DFT results

* double perovskite Ca2ScTaO6: DD-r2SCANH with spin-orbit coupling difference between the lowest direct and fundamental band gaps (E_dir − Eg) in DD-r2SCANH 0.00 eV